Simulation summary

PET-MAD-S 1.6 (machine-learned potential) predicts that ordered AlAs0.375P0.125Sb0.5 (space group I-4m2, #119) has a formation energy of -0.41 eV per atom.
MACE-MPA-0 (machine-learned potential) predicts that Zr2Ti2NbN5 (space group C2/m, #12) has a formation energy of -1.57 eV per atom.
DFT-PBE predicts that a Li_Mn[0] center in LiMnNbO4 (space group P4322, #95) (28-atom cell) has a calculated widest gap near the Fermi level of 0.692 eV and a calculated gap between filled and empty levels of 0.000 eV.
DFT (LDA) gives Mg2TiGeO6 (space group R3) a density of 4.530 g/cm³, a mean distance to the nearest neighbour of 1.889 Å, a lattice constant a of 4.973 Å, a lattice constant c of 13.61 Å, a mean distance from Ge to its 6 nearest neighbours of 1.907 Å and a mean distance from Ti to its 6 nearest neighbours of 1.961 Å.
DFT-PBE predicts that ordered TiCoSb0.25As0.75 (space group P-43m, #215) has a formation energy of -0.77 eV per atom.
DFT-PBEsol gives Sc2Ti2O7 (space group C2/m, #12) a static dielectric constant of 15.9.
EAM (force field) gives FeCo4 (space group C2/m, #12) a shear modulus (Hill average) of 52.44 GPa and a Young's modulus (Hill average) of 142.3 GPa.
DFT-PBEsol predicts that the (100) surface of HfWTe8 (space group P422) (19.4 Å film) has a density of states within about 0.2 eV of the Fermi level of 0.515 states/eV per atom.
rev-vdW-DF2 predicts that the (100) surface plane of ordered TiSe0.5S0.5 (space group Imm2, #44) (4.9 Å film) has a work function of 4.12 eV.
DFT-PBE predicts that the (110) surface plane of monoclinic Nb6C5 (4.5 Å film) has a work function of 3.26 eV.
DFT (LDA) predicts that As substituting for Ge (site 4 of 5) in PbGe7 (space group Pmm2) (1 in 28) (remark: doubtful: it includes the strain energy of another functional's geometry) has a substitution energy of 0.32 eV.
DFT (LDA) gives a Va_Al[0] center in cubic aluminium arsenide (32-atom cell, As-rich) (remark: doubtful: it includes the strain energy of another functional's geometry) a formation energy of 3.54 eV.
vdW-DF predicts that the (110) surface plane of B2 CoFe (space group Pm-3m, #221) (11.9 Å film) has a density of states within about 0.2 eV of the Fermi level of 0.626 states/eV per atom, a spin polarisation near the Fermi level of -52.86 % and a largest spin moment on one atom of 2.948 μB.
DFT-PBEsol gives the (11-20) surface plane of ZrVWC2 (space group R3m, #160) (7.7 Å film) a mean distance to the nearest neighbour of 2.046 Å, a distance between the film's outermost nuclei of 6.424 Å and a shortest distance between two atoms of 1.927 Å.
DFT-r2SCAN gives the (010) surface plane of pyrite-type palladium diselenide (6.3 Å film) (remark: doubtful: the gap is so narrow that the bands may be crossed or inverted) a calculated smallest direct gap of 0.722 eV.
DFT-PBE gives orthorhombic Ti3Sn a formation energy of -0.30 eV per atom.